| Crystal | System | Theory | Remark | Cartesian force constant between the bond's two atoms (along the bond) [eV/Å²] |
|---|---|---|---|---|
| Ir(111) (clean) | band of the symmetric C-H stretch of CH2 bonded to C and Zn (one mode per cell) at the reacting site after the step ZnEt2 → ZnEt* + Et*, 1.0 nm² cell | r²SCAN+rVV10 | noisy force constants; the product may have lower forms | 29.6 |